Computed values

| crystal | symmetry | case | theory | calculated largest gap near E_F [eV] | calculated gap between the highest occupied and lowest unoccupied levels [eV] |
|---|---|---|---|---|---|
| BiSO | I4/mmm | neutral oxygen-site vacancy, cell size N_atoms = 30 | DD-RSH-CAM | 0.951 | 0.951 |
| CdZn5O6 | P31m | neutral cadmium-on-zinc antisite (site 1 of 2), cell size N_atoms = 36 | HSE06 | 2.015 | 2.015 |